First-principles data

Compound, Space group, Theory, Result, measured
Ca2EuSbBr3, P4/mmm, hybrid DFT (HSE06), computed minimum direct band gap 1.63 eV, -
rhombohedral Ag₃BiSe₃, "R3c, No. 161", r²SCAN+rVV10, computed minimum direct band gap 1.25 eV; computed E_g (with SOC) 0.31 eV, -
dugganite-type Pb₃Mn₃(TeO₆)(PO₄)₂, -, hybrid DFT (HSE06), computed minimum direct band gap 3.73 eV; computed E_g (with SOC) 3.31 eV, -
tetragonal K₄Ru₂OBr₁₀, "I4/mmm, No. 139", r²SCAN+rVV10, computed minimum direct band gap 0.79 eV, -
trigonal TlAgMnCl₆, "P312, No. 149", r²SCAN+U+rVV10, computed minimum direct band gap 0.42 eV; computed E_g (with SOC) 0.22 eV, -
triclinic C₁₃H₈Co₂MoO₇, "P-1, No. 2", r²SCAN+rVV10, computed minimum direct band gap 1.60 eV, -
rhombohedral Rb₃UPu₃S₈, "R-3m, No. 166", hybrid DFT (HSE06), computed minimum direct band gap 2.22 eV, -
zinc-blende magnesium selenide, -, hybrid DFT (HSE06), computed minimum direct band gap 3.67 eV; computed E_g (with SOC) 3.53 eV; computed smallest same-k valence-to-conduction gap with SOC 3.53 eV, "band gap 4.05 eV (zinc blende, 300 K)"
tetragonal Cs₂TlMn₂Cl₇, "I4/mmm, No. 139", hybrid DFT (HSE06), computed minimum direct band gap 5.50 eV; computed E_g (with SOC) 5.08 eV, -
RbPuCl5, C2/c, r²SCAN+U, computed minimum direct band gap 1.45 eV; computed E_g (with SOC) 1.46 eV, -
monoclinic Rb₂Mn(SO₄)F₃, "P2₁/c, No. 14", r²SCAN+U, computed minimum direct band gap 2.02 eV, -
cubic zinc oxide, "F-43m, No. 216", hybrid DFT (HSE06), computed minimum direct band gap 2.41 eV; computed E_g (with SOC) 2.38 eV, band gap 3.27 eV (zinc blende)
monoclinic Li₂BaGeSe₃S, "Cm, No. 8", r²SCAN+rVV10, computed minimum direct band gap 1.86 eV, -
Ni-struvite (NH₄NiPO₄·6H₂O), -, hybrid DFT (HSE06), computed minimum direct band gap 6.41 eV, -
Mg2Ti3O8, P63mc, GW (G0W0@r²SCAN), computed minimum direct band gap 5.06 eV; quasiparticle weight at the valence band maximum 0.74; Z factor at the conduction band edge 0.74, -
Cs3Bi3NpSe8, R-3m, hybrid DFT (HSE06), computed minimum direct band gap 2.01 eV, -
triclinic C₉H₇ClN₂, "P-1, No. 2", hybrid DFT (HSE06), computed minimum direct band gap 3.74 eV; computed E_g (with SOC) 3.70 eV, -
CsAmCl6, R-3m, hybrid DFT (HSE06), computed minimum direct band gap 1.50 eV, -
FrCuZrS3, Cmcm, hybrid DFT (HSE06), computed minimum direct band gap 1.52 eV; computed E_g (with SOC) 1.52 eV; computed smallest same-k valence-to-conduction gap with SOC 1.52 eV, -
C24H12F8I2N6O2, P-1, r²SCAN+rVV10, computed minimum direct band gap 1.88 eV; computed E_g (with SOC) 1.86 eV, -
monoclinic RbTl₂WCl₈, "P2/m, No. 10", r²SCAN+U+rVV10, computed minimum direct band gap 0.84 eV; computed E_g (with SOC) 0.85 eV, -
Ba2SeS, R-3m, hybrid DFT (HSE06), computed minimum direct band gap 3.10 eV; computed E_g (with SOC) 2.78 eV; computed smallest same-k valence-to-conduction gap with SOC 2.98 eV, -
tetragonal Cs₂RbCa₂Cl₇, "I4/mmm, No. 139", hybrid DFT (HSE06), computed minimum direct band gap 6.67 eV; computed E_g (with SOC) 6.48 eV, -
Zr2N2Se, P63/mmc, hybrid DFT (HSE06), computed minimum direct band gap 2.49 eV; computed E_g (with SOC) 1.13 eV, -